Relaxed structures from a DFT study of an O vacancy near the interface of amorphous La2O3 on amorphous SiO2

They can include metastable forms and reference structures, such as a clean host or a free molecule. Learned potentials proposed many of the starting structures, and made any amorphous part.

A periodic cell (La36O123Si35, charge +1, net moment 1 μB), relaxed in r2SCAN:
194
Lattice="11 0 0 0 11 0 0 0 26.0342" pbc="T T T"
Si 1.405 3.845 0.086
O 4.583 5.804 0.099
O 5.702 8.157 0.223
O 0.904 8.19 0.264
O 7.409 10.835 0.426
La 1.32 0.782 0.489
O 9.94 0.42 0.832
La 8.758 2.952 0.765
La 10.389 6.381 0.85
O 0.152 3.264 0.942
O 2.775 3.304 0.854
O 3.001 10.295 1.045
La 2.835 7.296 1.392
O 6.089 3.337 1.506
O 8.844 4.931 2.185
La 7.296 9.14 2.233
O 5.394 10.744 2.259
O 1.015 6.192 2.538
O 9.385 8.204 2.497
La 6.467 5.359 2.59
O 1.249 0.671 2.948
O 8.604 2.057 2.906
O 4.192 5.993 2.985
La 2.729 4.165 3.277
La 10.016 0.057 3.366
La 6.375 1.615 3.426
O 2.661 8.44 3.435
La 3.267 10.664 3.402
O 7.742 10.393 4.105
La 0.044 7.51 4.249
O 3.756 2.308 4.261
La 9.563 3.957 4.256
O 6.838 4.201 4.422
O 0.972 3.964 4.769
O 10.335 1.698 5.019
La 3.921 7.314 5.059
O 10.338 9.51 5.293
La 1.581 1.775 5.559
O 3.575 5.088 5.634
O 9.774 5.941 5.602
O 6.5 1.64 5.698
O 2.769 10.677 5.866
La 7.825 8.672 6.033
O 1.71 7.454 6.077
La 5.344 3.595 6.19
La 8.63 1.074 6.445
O 5.482 8.328 6.595
La 1.46 5.217 6.832
La 1.171 9.559 7.086
O 7.507 10.374 7.548
O 1.62 2.848 7.625
O 8.819 3.12 7.576
La 4.969 10.408 7.724
La 8.774 5.638 7.892
O 10.613 0.322 7.952
O 8.856 7.953 7.979
O 6.246 4.925 8.072
O 5.051 1.972 8.259
O 10.928 5.249 8.632
O 2.887 9.617 8.597
O 2.922 5.404 8.857
La 10.656 2.666 9.111
La 4.868 6.79 9.104
La 3.231 2.926 9.349
La 7.048 2.904 9.268
La 9.273 9.889 9.286
O 5.441 9.082 9.658
O 8.868 1.384 10.099
O 8.486 4.577 10.142
La 1.202 6.001 10.48
O 0.215 8.806 10.597
O 1.161 3.651 10.695
O 2.523 1.186 10.801
La 2.604 9.774 10.857
O 3.219 7.301 11.115
O 6.088 6.577 11.151
O 4.146 3.801 11.509
O 8.47 9.856 11.511
O 6.511 2.412 11.576
La 6.333 8.88 11.72
La 8.013 5.358 12.157
La 8.509 1.175 12.313
Si 5.36 3.176 12.409
O 4.726 10.522 12.382
La 1.987 2.567 12.536
O 10.627 6.27 12.632
La 10.268 8.782 12.741
La 4.241 6.114 12.813
O 0.024 1.459 13.059
O 1.913 5.069 13.139
O 1.539 9.709 13.137
O 5.965 4.438 13.209
O 8.844 3.387 13.277
O 4.576 2.066 13.357
O 8.151 7.615 13.37
Si 4.71 0.457 13.675
Si 0.555 5.641 13.811
O 5.651 7.722 13.924
O 9.517 10.705 14.093
O 3.35 0.205 14.525
O 6.115 0.289 14.524
Si 10.62 0.802 14.502
Si 7.109 7.752 14.618
Si 2.062 10.208 14.568
O 10.761 4.52 14.69
Si 9.469 3.515 14.753
O 0.954 6.866 14.867
O 0.894 0.119 15.277
O 9.965 2.071 15.332
O 3.507 6.332 15.408
O 2.526 8.897 15.418
O 7.353 9.144 15.429
O 8.295 4.108 15.721
O 7.409 6.582 15.704
Si 2.222 7.355 15.746
Si 6.69 10.536 15.866
O 5.646 4.742 16.175
Si 7.236 5.138 16.381
Si 4.229 5.389 16.585
O 7.772 0.447 16.659
O 5.423 10.287 16.846
O 3.11 4.269 16.934
O 2.067 7.278 17.358
O 0.947 2.883 17.725
O 4.475 6.383 17.838
Si 8.252 1.166 18.023
O 7.585 5.179 17.976
O 9.862 1.338 18.123
O 7.538 2.609 18.194
Si 2.367 3.516 18.161
Si 3.33 7.406 18.388
Si 5.169 9.878 18.384
O 3.903 8.895 18.462
O 3.385 2.356 18.629
Si 10.734 2.55 18.756
O 9.743 3.831 18.93
Si 8.121 3.956 18.894
O 6.517 9.152 18.971
O 4.816 0.204 19.247
O 7.818 0.346 19.338
O 1.966 4.537 19.363
Si 3.748 1.281 19.777
O 2.891 6.928 19.841
Si 7.591 9.886 19.948
O 0.368 2.171 20.211
O 9.049 9.197 20.162
O 2.413 0.508 20.265
O 7.585 4.093 20.415
Si 2.514 5.517 20.519
O 4.389 2.133 21.007
Si 1.085 0.992 21.071
O 3.836 4.791 21.093
O 0.359 8.211 21.128
O 0.011 10.8 21.158
Si 10.253 9.386 21.255
O 6.821 10.032 21.357
O 1.484 5.926 21.714
Si 4.377 3.497 21.869
Si 7.425 3.833 21.991
Si 1.346 7.487 22.193
O 2.88 8.079 22.214
O 5.852 3.831 22.406
O 1.618 1.511 22.516
O 8.022 2.392 22.467
O 9.538 9.319 22.694
O 8.099 5.033 22.823
Si 6.342 10.024 22.863
O 4.785 9.648 23.115
O 3.478 3.291 23.209
Si 3.873 8.333 23.441
O 6.457 0.493 23.532
O 0.806 7.789 23.687
O 7.192 8.949 23.722
Si 7.588 1.64 23.847
Si 2.442 2.129 23.768
O 4.877 7.133 23.84
Si 8.78 8.657 23.925
O 9.033 7.088 24.111
Si 8.303 5.645 24.301
O 8.882 0.896 24.516
O 1.365 2.897 24.725
O 0.947 10.354 24.713
O 3.378 1.261 24.771
O 3.017 8.664 24.791
O 6.977 2.649 24.923
Si 1.313 8.829 24.884
O 6.87 5.945 25.05
O 9.204 4.812 25.302
Si 5.525 6.84 25.327
O 9.232 9.331 25.321
La 4.867 3.535 25.636
Si 8.88 10.852 25.8
O 1.422 5.417 25.907
La 4.869 10.519 25.964

A periodic cell (La36O123Si35, charge +1, net moment 1 μB), relaxed in r2SCAN:
194
Lattice="11 0 0 0 11 0 0 0 26.0342" pbc="T T T"
La 4.886 10.456 0.016
Si 1.406 3.875 0.064
O 4.664 5.748 0.117
O 5.765 8.111 0.261
O 0.94 8.178 0.34
La 1.357 0.849 0.48
O 7.442 10.808 0.516
La 8.758 2.951 0.712
O 9.985 0.427 0.795
O 2.771 3.314 0.82
O 0.15 3.314 0.924
La 10.359 6.383 0.851
O 3.024 10.425 1.098
La 2.824 7.072 1.403
O 6.077 3.232 1.462
O 8.777 4.95 2.119
La 7.331 9.062 2.302
O 5.416 10.568 2.38
O 9.459 8.224 2.506
La 6.408 5.237 2.568
O 0.934 6.101 2.57
O 8.6 2.052 2.811
O 1.306 0.888 2.969
O 4.129 5.79 2.986
La 10.053 0.081 3.297
La 2.7 3.848 3.321
La 6.36 1.543 3.393
O 2.702 8.324 3.413
La 3.19 10.634 3.485
O 4.048 2.208 4.086
La 9.573 3.942 4.186
La 0.144 7.56 4.194
O 7.88 10.249 4.255
O 6.904 4.134 4.437
O 0.961 3.683 4.84
O 10.089 1.682 5.022
La 3.907 7.143 5.019
O 0.142 9.78 4.967
O 3.522 4.915 5.615
O 9.958 5.825 5.623
O 6.403 1.512 5.702
La 1.231 1.524 5.787
O 2.914 10.699 5.997
O 1.774 7.348 6.066
La 7.548 8.649 6.124
La 5.341 3.518 6.15
La 8.494 1.081 6.516
O 5.351 8.23 6.703
La 1.383 5.112 6.765
La 1.228 9.412 7.089
O 8.737 3.161 7.579
O 7.393 10.328 7.618
O 1.487 2.808 7.713
La 4.836 10.504 7.706
O 10.624 0.26 7.762
La 8.786 5.651 7.808
O 8.978 8.008 7.817
O 6.253 4.971 8.05
O 5.01 2.014 8.254
O 10.892 5.259 8.625
O 2.834 9.69 8.642
O 2.885 5.418 8.848
La 4.822 6.818 9.066
La 10.564 2.809 9.203
La 9.335 9.893 9.238
La 6.989 2.987 9.272
La 3.172 2.965 9.357
O 5.294 9.113 9.713
O 8.846 1.368 10.041
O 8.542 4.558 10.132
La 1.191 6.071 10.456
O 0.198 8.749 10.554
O 1.145 3.697 10.726
O 2.556 1.218 10.846
La 2.699 9.803 10.891
O 6.11 6.585 11.112
O 3.203 7.306 11.122
O 4.15 3.816 11.509
O 8.488 9.845 11.453
O 6.507 2.424 11.573
La 6.339 8.881 11.685
La 8.019 5.372 12.142
La 8.493 1.166 12.267
Si 5.362 3.191 12.411
O 4.763 10.542 12.403
La 1.987 2.592 12.562
O 10.647 6.285 12.626
La 10.272 8.784 12.707
La 4.24 6.121 12.805
O 0.008 1.469 13.022
O 1.542 9.717 13.118
O 8.835 3.385 13.245
O 5.976 4.457 13.199
O 1.93 5.081 13.172
O 4.583 2.089 13.371
O 8.166 7.612 13.356
Si 4.718 0.48 13.693
Si 0.56 5.652 13.816
O 5.662 7.726 13.894
O 9.501 10.713 14.05
O 3.34 0.224 14.513
Si 10.602 0.811 14.465
O 6.11 0.322 14.56
Si 7.115 7.756 14.597
Si 2.052 10.224 14.552
Si 9.453 3.519 14.724
O 10.745 4.525 14.67
O 0.945 6.873 14.883
O 0.876 0.135 15.244
O 9.948 2.075 15.304
O 3.509 6.366 15.414
O 2.509 8.919 15.414
O 7.357 9.151 15.398
O 8.276 4.113 15.688
O 7.404 6.592 15.694
Si 2.214 7.376 15.751
Si 6.696 10.532 15.872
O 5.633 4.763 16.171
Si 7.228 5.144 16.365
Si 4.222 5.417 16.59
O 7.789 0.417 16.676
O 3.097 4.303 16.937
O 5.433 10.259 16.851
O 2.065 7.309 17.365
O 0.947 2.909 17.727
O 4.466 6.402 17.852
Si 8.268 1.155 18.029
O 7.582 5.168 17.96
O 9.877 1.341 18.114
O 7.544 2.595 18.175
Si 2.367 3.539 18.165
Si 3.323 7.427 18.402
Si 5.179 9.883 18.398
O 3.906 8.911 18.492
O 3.389 2.373 18.61
Si 10.737 2.558 18.754
O 9.735 3.83 18.93
Si 8.113 3.945 18.879
O 6.525 9.164 18.997
O 4.833 0.229 19.232
O 7.85 0.347 19.358
O 1.974 4.544 19.384
Si 3.761 1.303 19.76
O 2.867 6.951 19.852
Si 7.597 9.895 19.978
O 0.372 2.177 20.207
O 9.045 9.188 20.211
O 2.431 0.528 20.256
O 7.563 4.064 20.396
Si 2.518 5.535 20.536
O 4.402 2.164 20.983
Si 1.097 0.997 21.059
O 3.862 4.828 21.089
O 0.035 10.794 21.132
O 0.352 8.202 21.198
Si 10.262 9.394 21.288
O 6.808 10.058 21.377
O 1.496 5.923 21.746
Si 4.388 3.521 21.854
Si 7.432 3.807 21.976
Si 1.348 7.476 22.255
O 2.883 8.064 22.271
O 8.017 2.355 22.443
O 5.862 3.829 22.413
O 1.616 1.512 22.511
O 9.56 9.39 22.735
O 8.134 5.001 22.79
Si 6.33 10.028 22.884
O 4.782 9.633 23.15
O 3.471 3.312 23.18
Si 3.883 8.318 23.493
O 6.426 0.498 23.557
O 7.201 8.962 23.732
Si 7.586 1.622 23.835
Si 2.441 2.15 23.751
O 0.828 7.771 23.758
O 4.893 7.119 23.878
Si 8.79 8.668 23.927
O 9.051 7.095 24.025
Si 8.348 5.643 24.253
O 8.851 0.849 24.521
O 1.362 2.936 24.697
O 3.381 1.295 24.76
O 0.982 10.336 24.763
O 7.007 2.666 24.892
O 3.049 8.644 24.862
O 6.926 5.94 25.02
Si 1.341 8.814 24.957
O 9.267 4.828 25.251
Si 5.581 6.809 25.343
O 9.225 9.295 25.353
La 4.869 3.475 25.591
Si 8.887 10.826 25.826
O 1.449 5.45 25.903

A periodic cell (La36O123Si35, charge +2), relaxed in r2SCAN:
194
Lattice="11 0 0 0 11 0 0 0 26.0342" pbc="T T T"
Si 1.422 3.845 0.102
O 4.567 5.798 0.129
O 5.679 8.149 0.234
O 0.864 8.187 0.279
O 7.413 10.843 0.447
La 1.309 0.784 0.475
La 8.775 2.92 0.742
O 9.936 0.398 0.84
La 10.385 6.327 0.833
O 0.154 3.264 0.937
O 2.793 3.321 0.88
O 2.978 10.267 1.036
La 2.822 7.34 1.385
O 6.078 3.367 1.523
La 7.255 9.157 2.139
O 8.879 4.872 2.151
O 5.364 10.707 2.254
La 6.547 5.358 2.507
O 1.05 6.192 2.542
O 9.153 7.951 2.537
O 1.248 0.697 2.925
O 8.603 2.072 2.909
O 4.361 6.221 3.031
La 2.83 4.246 3.308
La 10.013 0.135 3.379
La 6.376 1.601 3.408
O 2.566 8.471 3.441
La 3.238 10.681 3.394
O 7.75 10.386 3.994
O 3.789 2.346 4.24
La 9.602 3.989 4.236
La 0.079 7.519 4.232
O 6.882 4.328 4.413
O 1.046 3.991 4.737
O 10.359 1.752 5.022
La 3.861 7.393 5.081
O 10.323 9.534 5.255
La 1.623 1.806 5.545
O 3.607 5.127 5.613
O 9.808 5.962 5.587
O 6.572 1.709 5.653
O 2.746 10.681 5.845
La 7.998 8.74 5.978
O 1.683 7.463 6.089
La 5.409 3.659 6.184
O 5.613 8.532 6.18
La 8.669 1.153 6.481
La 1.483 5.214 6.85
La 1.192 9.577 7.119
O 7.574 10.397 7.509
O 1.643 2.848 7.616
O 8.841 3.167 7.606
La 5.062 10.383 7.68
La 8.81 5.676 7.916
O 8.976 7.995 7.941
O 10.647 0.338 7.951
O 6.268 4.957 8.068
O 5.106 1.967 8.237
O 10.952 5.238 8.645
O 2.977 9.562 8.57
O 2.929 5.361 8.863
La 10.689 2.667 9.13
La 4.867 6.718 9.221
La 3.26 2.879 9.342
La 7.072 2.94 9.299
La 9.285 9.908 9.296
O 5.615 8.981 9.549
O 8.88 1.403 10.098
O 8.482 4.635 10.161
La 1.228 5.961 10.509
O 0.241 8.864 10.589
O 1.184 3.633 10.703
O 2.511 1.162 10.782
La 2.563 9.767 10.85
O 3.246 7.28 11.119
O 6.084 6.55 11.216
O 4.168 3.793 11.489
O 8.48 9.86 11.516
O 6.539 2.426 11.588
La 6.354 8.871 11.711
La 8.025 5.355 12.208
La 8.523 1.173 12.329
O 4.742 10.513 12.341
Si 5.369 3.173 12.412
La 2.008 2.551 12.548
O 10.634 6.269 12.639
La 10.272 8.784 12.754
La 4.251 6.112 12.877
O 0.044 1.455 13.065
O 1.912 5.057 13.14
O 1.545 9.683 13.137
O 5.953 4.427 13.237
O 4.582 2.046 13.335
O 8.856 3.375 13.29
O 8.146 7.632 13.367
Si 4.723 0.434 13.648
Si 0.558 5.635 13.822
O 5.653 7.742 13.934
O 9.536 10.699 14.093
O 3.361 0.184 14.491
O 6.122 0.259 14.504
Si 10.64 0.796 14.51
Si 7.112 7.758 14.627
Si 2.075 10.19 14.566
O 10.761 4.519 14.701
Si 9.476 3.505 14.771
O 0.962 6.861 14.87
O 0.914 0.108 15.275
O 9.981 2.062 15.34
O 3.51 6.324 15.429
O 2.539 8.886 15.423
O 7.364 9.138 15.452
O 8.295 4.092 15.729
O 7.417 6.562 15.681
Si 2.223 7.348 15.762
Si 6.683 10.53 15.87
O 5.645 4.74 16.189
Si 7.237 5.13 16.386
Si 4.226 5.377 16.61
O 7.753 0.454 16.662
O 5.408 10.28 16.838
O 3.104 4.257 16.943
O 2.058 7.271 17.37
O 0.931 2.878 17.731
O 4.463 6.369 17.865
Si 8.235 1.166 18.031
O 7.588 5.181 17.98
O 9.845 1.334 18.129
O 7.524 2.61 18.201
Si 2.352 3.508 18.168
Si 3.319 7.399 18.404
Si 5.156 9.873 18.38
O 3.892 8.887 18.467
O 3.366 2.348 18.642
Si 10.721 2.543 18.763
O 9.732 3.823 18.947
Si 8.112 3.955 18.9
O 6.506 9.149 18.965
O 4.804 0.199 19.244
O 7.801 0.344 19.346
O 1.95 4.534 19.367
Si 3.737 1.27 19.782
O 2.871 6.926 19.858
Si 7.571 9.882 19.95
O 0.358 2.159 20.216
O 9.027 9.194 20.179
O 2.407 0.495 20.283
O 7.564 4.09 20.419
Si 2.494 5.51 20.526
O 4.381 2.122 21.015
Si 1.073 0.98 21.076
O 3.816 4.783 21.103
O 0.331 8.198 21.142
O -0.001 10.789 21.174
Si 10.233 9.379 21.265
O 6.789 10.017 21.358
O 1.466 5.912 21.726
Si 4.366 3.489 21.868
Si 7.406 3.829 21.991
Si 1.32 7.472 22.201
O 2.853 8.072 22.229
O 5.836 3.828 22.42
O 1.601 1.504 22.526
O 8 2.389 22.479
O 9.524 9.313 22.712
O 8.075 5.032 22.826
Si 6.323 10.001 22.865
O 4.766 9.631 23.147
O 3.477 3.278 23.219
O 6.45 0.467 23.546
Si 3.845 8.317 23.453
O 0.781 7.77 23.701
O 7.17 8.921 23.724
Si 7.567 1.629 23.85
Si 2.434 2.121 23.767
O 4.845 7.114 23.858
Si 8.759 8.64 23.931
O 9.017 7.075 24.139
Si 8.28 5.633 24.304
O 8.871 0.899 24.525
O 1.379 2.892 24.745
O 0.917 10.342 24.722
O 3.366 1.245 24.775
O 2.987 8.65 24.807
O 6.948 2.62 24.941
Si 1.279 8.816 24.891
O 6.848 5.929 25.069
O 9.179 4.787 25.297
Si 5.502 6.827 25.338
O 9.197 9.317 25.335
La 4.852 3.542 25.614
Si 8.879 10.848 25.795
O 1.431 5.416 25.91
La 4.818 10.519 25.927

A periodic cell (La36O123Si35, charge -1, net moment 1 μB), relaxed in r2SCAN:
194
Lattice="11 0 0 0 11 0 0 0 26.0342" pbc="T T T"
O 4.606 5.81 0.047
La 4.897 10.474 0.032
Si 1.379 3.869 0.075
O 5.707 8.21 0.059
O 0.922 8.157 0.32
La 1.348 0.826 0.499
O 7.41 10.831 0.46
La 8.721 2.936 0.739
O 9.98 0.393 0.767
O 2.759 3.325 0.817
O 0.14 3.25 0.913
La 10.296 6.409 0.931
O 2.993 10.367 1.097
La 2.808 7.045 1.419
O 6.153 3.244 1.478
O 8.811 4.882 2.182
La 7.333 9 2.313
O 5.412 10.594 2.36
O 0.886 6.082 2.606
O 9.566 8.371 2.588
O 8.644 1.96 2.783
La 6.469 5.223 2.79
O 1.334 0.88 2.964
O 4.115 5.727 2.968
La 2.728 3.798 3.325
La 10.049 10.994 3.287
O 2.639 8.267 3.439
La 6.41 1.475 3.455
La 3.201 10.573 3.475
O 4.155 2.255 4.061
La 9.645 3.854 4.176
La 0.189 7.564 4.246
O 7.909 10.3 4.369
O 7.081 3.791 4.539
O 1.014 3.577 4.865
O 10.068 1.629 5.04
La 3.948 7.118 5.026
O 0.268 9.819 4.993
O 3.553 4.879 5.634
O 10.129 5.71 5.656
La 1.185 1.457 5.816
O 6.175 1.264 5.853
O 2.968 10.696 5.948
La 7.373 8.687 6.122
La 5.355 3.475 6.15
O 1.805 7.35 6.155
La 8.412 1.051 6.484
La 1.386 5.081 6.753
O 5.203 8.249 6.87
La 1.283 9.43 7.097
O 8.662 3.128 7.59
La 4.819 10.67 7.623
O 10.542 0.207 7.725
La 8.764 5.645 7.668
O 8.881 7.982 7.745
O 1.438 2.785 7.757
O 7.368 10.372 7.767
O 6.221 4.967 8.121
O 4.962 2.089 8.299
O 10.86 5.267 8.602
O 2.738 10.159 8.665
O 2.87 5.429 8.867
La 4.816 6.815 9.007
La 10.506 2.867 9.214
La 9.296 9.867 9.174
La 6.96 3.016 9.286
La 3.118 2.981 9.392
O 5.102 9.164 9.809
O 8.853 1.391 10.086
O 8.558 4.555 10.144
La 1.139 6.128 10.416
O 0.137 8.6 10.512
O 1.106 3.723 10.762
La 2.852 9.876 10.865
O 2.625 1.282 10.986
O 6.119 6.612 11.099
O 3.165 7.324 11.112
O 8.495 9.85 11.442
O 4.148 3.862 11.547
O 6.501 2.462 11.61
La 6.349 8.896 11.644
La 8.025 5.386 12.114
La 8.481 1.167 12.258
Si 5.362 3.237 12.444
O 4.854 10.613 12.414
La 1.964 2.646 12.605
O 10.648 6.292 12.655
La 10.289 8.788 12.651
La 4.23 6.158 12.751
O 10.984 1.472 13.012
O 1.569 9.732 13.087
O 8.842 3.403 13.246
O 5.984 4.507 13.221
O 1.951 5.117 13.217
O 4.594 2.147 13.43
O 8.18 7.63 13.356
Si 4.748 0.534 13.706
Si 0.568 5.668 13.835
O 5.664 7.766 13.873
O 9.506 10.7 14.066
O 3.369 0.223 14.507
Si 10.598 0.811 14.452
Si 2.067 10.239 14.519
O 6.132 0.383 14.592
Si 7.116 7.779 14.574
Si 9.464 3.525 14.717
O 10.77 4.517 14.68
O 0.938 6.879 14.922
O 0.898 0.158 15.218
O 9.949 2.078 15.304
O 3.525 6.393 15.415
O 2.508 8.937 15.402
O 7.349 9.166 15.399
O 8.297 4.136 15.688
O 7.392 6.614 15.683
Si 2.224 7.396 15.75
Si 6.709 10.553 15.873
O 5.647 4.768 16.179
Si 7.241 5.166 16.352
Si 4.238 5.436 16.577
O 7.815 0.413 16.687
O 5.44 10.291 16.85
O 3.111 4.322 16.928
O 2.086 7.334 17.368
O 0.979 2.899 17.723
O 4.488 6.416 17.844
O 7.605 5.197 17.949
Si 8.288 1.177 18.022
O 9.899 1.349 18.121
O 7.577 2.626 18.139
Si 2.386 3.56 18.16
Si 3.346 7.439 18.4
Si 5.19 9.909 18.392
O 3.928 8.924 18.493
O 3.42 2.412 18.623
Si 10.761 2.57 18.748
O 9.77 3.853 18.892
Si 8.146 3.969 18.858
O 6.544 9.201 18.981
O 4.834 0.251 19.227
O 7.846 0.401 19.36
O 1.966 4.575 19.36
Si 3.772 1.328 19.768
O 2.899 6.955 19.847
Si 7.596 9.946 19.976
O 2.43 0.557 20.239
O 0.378 2.201 20.211
O 9.044 9.243 20.198
O 7.616 4.066 20.378
Si 2.514 5.548 20.53
O 4.414 2.168 20.997
Si 1.109 1.023 21.07
O 3.836 4.814 21.087
O 0.051 10.816 21.139
O 0.318 8.213 21.167
Si 10.255 9.425 21.288
O 6.787 10.113 21.354
O 1.477 5.945 21.717
Si 4.402 3.531 21.869
Si 7.461 3.794 21.961
Si 1.316 7.499 22.235
O 2.831 8.121 22.221
O 7.995 2.318 22.404
O 5.887 3.874 22.355
O 1.645 1.545 22.505
O 9.549 9.412 22.726
O 8.207 4.946 22.786
Si 6.3 10.044 22.864
O 4.75 9.652 23.083
O 3.512 3.314 23.202
Si 3.844 8.345 23.447
O 6.402 0.502 23.552
O 0.792 7.772 23.733
O 7.18 8.954 23.657
Si 7.575 1.617 23.824
Si 2.459 2.169 23.775
O 4.829 7.116 23.773
Si 8.76 8.665 23.899
O 9.016 7.093 23.954
Si 8.319 5.648 24.244
O 8.844 0.838 24.489
O 1.363 2.964 24.682
O 0.943 10.328 24.746
O 3.367 1.287 24.774
O 3.012 8.655 24.811
O 7.005 2.69 24.85
O 6.843 5.936 24.88
Si 1.315 8.81 24.947
O 9.204 4.882 25.307
Si 5.532 6.845 25.253
O 9.179 9.278 25.331
La 4.906 3.526 25.692
Si 8.864 10.82 25.808
O 1.381 5.446 25.939

A periodic cell (La36O123Si35, charge -2, net moment 2 μB), relaxed in r2SCAN:
194
Lattice="11 0 0 0 11 0 0 0 26.0342" pbc="T T T"
O 4.595 5.804 0.036
O 5.695 8.208 0.046
Si 1.374 3.869 0.077
La 4.875 10.47 0.06
O 0.911 8.154 0.332
La 1.335 0.831 0.506
O 7.397 10.84 0.462
O 9.969 0.384 0.771
La 8.721 2.933 0.77
O 2.752 3.319 0.819
O 0.136 3.225 0.893
La 10.268 6.412 0.986
O 2.97 10.367 1.104
La 2.791 7.021 1.445
O 6.159 3.229 1.473
O 8.829 4.844 2.228
La 7.332 8.971 2.279
O 5.394 10.564 2.366
O 0.877 6.087 2.641
O 9.564 8.345 2.601
O 8.644 1.938 2.796
La 6.467 5.207 2.788
O 1.33 0.895 2.945
O 4.107 5.692 2.961
La 10.055 10.983 3.302
La 2.716 3.756 3.354
O 2.671 8.253 3.443
La 6.424 1.429 3.478
La 3.165 10.563 3.503
O 4.165 2.225 4.075
La 9.604 3.821 4.262
La 0.155 7.537 4.298
O 7.894 10.268 4.306
O 7.045 3.784 4.523
O 1.005 3.526 4.891
La 3.959 7.102 5.032
O 0.319 9.819 4.957
O 10.038 1.577 5.071
O 3.556 4.848 5.624
O 10.15 5.669 5.681
O 6.24 1.247 5.852
La 1.169 1.406 5.883
O 2.956 10.694 5.959
La 5.351 3.436 6.148
O 1.816 7.317 6.144
La 7.444 8.704 6.071
La 8.444 1.049 6.588
La 1.398 5.05 6.757
O 5.234 8.24 6.82
La 1.192 9.356 7.128
O 9.26 8.122 7.406
O 8.699 3.192 7.532
La 4.798 10.585 7.634
O 10.575 0.219 7.717
La 8.822 5.747 7.739
O 1.444 2.78 7.781
O 7.383 10.287 7.782
O 6.222 4.975 8.112
O 4.958 2.066 8.276
O 10.881 5.292 8.607
O 2.717 10.038 8.636
O 2.874 5.412 8.865
La 4.819 6.794 9.006
La 10.502 2.89 9.231
La 6.969 3.03 9.249
La 9.316 9.787 9.18
La 3.135 2.975 9.397
O 5.085 9.127 9.776
O 8.818 1.406 10.004
O 8.603 4.482 10.121
La 1.144 6.132 10.434
O 0.257 8.738 10.485
O 1.118 3.731 10.772
La 2.789 9.826 10.854
O 2.616 1.264 10.964
O 5.997 6.549 11.133
O 3.116 7.315 11.131
O 8.511 9.954 11.461
O 6.498 2.487 11.57
O 4.132 3.856 11.558
La 6.399 8.862 11.57
La 8.033 5.452 12.028
La 8.488 1.208 12.209
Si 5.37 3.247 12.435
O 4.897 10.59 12.381
La 1.986 2.632 12.599
La 10.261 8.799 12.608
O 10.695 6.314 12.662
La 4.234 6.159 12.763
O 10.976 1.494 12.981
O 1.551 9.713 13.101
O 8.85 3.464 13.219
O 5.986 4.505 13.227
O 1.958 5.082 13.277
O 4.618 2.127 13.405
O 8.188 7.642 13.373
Si 4.768 0.512 13.666
Si 0.579 5.677 13.86
O 5.668 7.791 13.865
O 9.511 10.715 14.061
Si 10.593 0.836 14.423
O 3.381 0.21 14.465
Si 2.062 10.254 14.512
O 6.132 0.375 14.59
Si 7.112 7.79 14.573
Si 9.448 3.558 14.697
O 10.738 4.567 14.719
O 0.951 6.89 14.946
O 0.913 0.215 15.192
O 9.94 2.105 15.273
O 3.536 6.434 15.441
O 2.489 8.974 15.44
O 7.354 9.163 15.426
O 8.271 4.127 15.69
O 7.373 6.621 15.689
Si 2.225 7.426 15.769
Si 6.705 10.553 15.868
O 5.634 4.773 16.195
Si 7.231 5.17 16.346
Si 4.234 5.459 16.59
O 7.803 0.422 16.692
O 3.099 4.349 16.938
O 5.434 10.292 16.851
O 2.088 7.355 17.39
O 0.982 2.904 17.726
O 7.602 5.204 17.948
O 4.488 6.424 17.87
Si 8.285 1.186 18.017
O 9.897 1.358 18.109
O 7.572 2.632 18.146
Si 2.381 3.579 18.164
Si 3.347 7.45 18.419
Si 5.191 9.92 18.394
O 3.932 8.934 18.522
O 3.422 2.438 18.631
Si 10.758 2.576 18.742
O 9.771 3.861 18.885
Si 8.145 3.978 18.854
O 6.545 9.217 18.989
O 4.835 0.269 19.22
O 7.857 0.412 19.363
O 1.951 4.587 19.368
Si 3.773 1.342 19.766
O 2.895 6.963 19.864
Si 7.594 9.963 19.985
O 2.429 0.571 20.231
O 0.367 2.2 20.208
O 9.038 9.252 20.212
O 7.63 4.073 20.381
Si 2.507 5.553 20.539
O 4.421 2.171 21
Si 1.108 1.03 21.068
O 3.828 4.811 21.085
O 0.056 10.816 21.142
O 0.304 8.211 21.178
Si 10.25 9.431 21.302
O 6.781 10.142 21.358
O 1.472 5.947 21.728
Si 4.408 3.535 21.87
Si 7.47 3.793 21.962
Si 1.305 7.501 22.248
O 2.813 8.136 22.224
O 5.893 3.889 22.343
O 7.987 2.308 22.399
O 1.646 1.556 22.499
O 9.546 9.423 22.739
O 8.227 4.929 22.796
Si 6.287 10.056 22.867
O 4.737 9.659 23.071
O 3.522 3.313 23.203
Si 3.829 8.358 23.45
O 6.388 0.51 23.561
O 7.168 8.959 23.646
O 0.782 7.766 23.745
Si 7.569 1.619 23.829
Si 2.459 2.175 23.775
O 4.806 7.122 23.768
O 9 7.095 23.935
Si 8.746 8.667 23.902
Si 8.311 5.649 24.25
O 8.835 0.83 24.486
O 1.368 2.984 24.668
O 0.919 10.323 24.748
O 3.358 1.285 24.771
O 7.009 2.703 24.846
O 6.818 5.934 24.84
O 2.999 8.67 24.813
Si 1.3 8.809 24.962
Si 5.517 6.841 25.245
O 9.182 4.901 25.334
O 9.153 9.274 25.339
La 4.904 3.518 25.709
Si 8.85 10.821 25.812
O 1.367 5.446 25.96
